crystal; symmetry; system; method; remark; result; experiment
orthorhombic AsGeMgP; I2_12_12_1; -; r2SCAN meta-GGA; -; "longitudinal speed of sound in a polycrystal 5.489 km/s; transverse speed of sound in a polycrystal 2.992 km/s; elastic Debye temperature 348.1 K"; -
GeSi3; R3m; +0.8% biaxial strain in the (0001) plane; Tersoff (force field); -; "energy relative to the unstrained cell 1.689 meV/atom; mean in-plane stress, positive in tension 1.624 GPa"; -
Sn3Se4Te2; P-3m1; -; PBEsol+SOC; -; density of states within about 0.2 eV of the Fermi level 0.238 states/eV per atom; -
CsRbSrSe2O8; R3m; -; WC; -; volume 16.9 Å³/atom; -
hexagonal Br2INa; P6_3/mmc; -; WC; -; volume 38.0 Å³/atom; -
CaIn4Sb2; R-3m; -; r2SCAN meta-GGA; -; "density 6.295 g/cm³; mean distance to the nearest neighbour 3.088 Å; lattice constant a 5.450 Å; lattice constant c 22.86 Å; mean distance from the In site to its first shell of neighbours 3.438 Å"; -
rhombohedral intermetallic Ti3Mo3PdAl; R3; -; PET-MAD-S 1.6 (machine-learned potential); -; bulk modulus 171 GPa; -
KYIn2I6; R3; -; PET-OMAD-S (machine-learned potential); -; bulk modulus 12 GPa; -
Hg7Se6Te; R3m; at 2 GPa; r2SCAN meta-GGA; without LO-TO splitting; top optical phonon 185 cm-1; -
tetragonal intermetallic Ti2MoNbRu4; P4/mmm; -; HSE06 hybrid DFT; -; calculated band gap 0.00 eV; -
rhombohedral germanium selenide; R-3m; -; HSEsol+SOC; -; calculated band gap 0.19 eV; GeSe (orthorhombic, Pnma): band gap = 1.16 eV
monoclinic Al2Cu2SSe3; C2; -; PET-OMAD-S+D3(BJ) (machine-learned potential); -; volume 19.8 Å³/atom; -